First-principles data

Calculations on Ca4ZnGa [P4/mmm] with r2SCAN meta-GGA yield a CIELAB lightness L* of 87, a CIELAB a* (+ red, − green) of -4, a color parameter b* of 16 and a colour coordinate C* (CIELAB) of 16.
With HSE06 hybrid DFT, we obtain for GaSr2GeN [#11] a calculated lowest direct bandgap of 1.18 eV and a calculated Eg^SOC of 0.50 eV.
With r2SCAN+rVV10, we obtain for TaAgCs2S4 [#70] a me* of 2.10 m_0.
With r2SCAN+U+rVV10, we obtain for KCoVCl6 [C2] a 3p orbital population per K atom (occupied states) of 6.0, a mean energy of the filled potassium 3p states measured from the valence band edge of -12.06 eV, a 3d orbital population per Co atom (occupied states) of 7.2, a mean energy of the filled cobalt 3d states measured from the valence band edge of -3.26 eV, a 3d orbital population per V atom (occupied states) of 3.4 and a mean energy of the filled vanadium 3d states measured from the valence band edge of -1.87 eV.
With r2SCAN meta-GGA, we obtain for ZrHfCSe [#164] a total DOS at the Fermi energy calculated with SOC of 0.17 per eV per atom.
With r2SCAN meta-GGA, we obtain for GaCo2Ge2 [#15] a N(EF) of 0.28 per eV per atom.
Calculations on Li2K2P2O7 [#15] with HSE06 hybrid DFT yield a calculated bandgap of 7.09 eV.
Calculations on lanthanum sesquiselenide [#62] with HSE06 hybrid DFT yield a calculated lowest direct bandgap of 1.13 eV and a calculated Eg^SOC of 1.07 eV. In the lab, La2Se3 (I-43d) shows a band gap of 2.3 eV.
Calculations on HfNb3Fe8 [P3m1] with r2SCAN meta-GGA yield a partial DOS of Hf 5d states at EF per eV and Hf atom of 0.49, a partial DOS of Nb 4d states at EF per eV and Nb atom of 1.38 and a partial DOS of Fe 3d states at EF per eV and Fe atom of 0.50.
With r2SCAN meta-GGA, we obtain for Cu2IrBa6 [#58] a ρλ product along the least favorable axis of 58.4 ×10⁻¹⁶ Ω m².
Calculations on AgScGe2 [#123] with r2SCAN meta-GGA yield an Im ε_inter at ħω = 3 eV of 12 and an Im ε_inter at ħω = 5 eV of 6.7.
With r2SCAN meta-GGA, we obtain for InZn2Au2 [#127] a minimum gold–zinc bond distance d_min of 2.70 angstrom and a dNN(In–In) of 2.89 angstrom.
With r2SCAN meta-GGA, we obtain for Ni3CaAs2 [#12] an optical reflectivity R at 450 nm of 41 %, an optical reflectivity R at 550 nm of 46 %, an optical reflectivity R at 633 nm of 49 % and an optical reflectivity R at 650 nm of 49 %.
Calculations on Ti3VC3 [Cmcm] with r2SCAN meta-GGA yield a plasma energy of 2.45 eV, a Fermi velocity vF (rms) of 3.13 ×10⁵ m/s, a product of electrical resistivity ρ and carrier mean free path λ of 27.6 ×10⁻¹⁶ Ω m², a smallest principal plasma frequency of 2.03 eV, a maximum plasma energy ħω_p of 2.80 eV and a resistivity–mean free path product along the best axis of 20.8 ×10⁻¹⁶ Ω m².
With r2SCAN meta-GGA, we obtain for In7Ag2La3 [#166] a ρλ product along the least favorable axis of 32.5 ×10⁻¹⁶ Ω m².
With r2SCAN meta-GGA, we obtain for lithium perchlorate [#62] a me* of 0.89 m_0.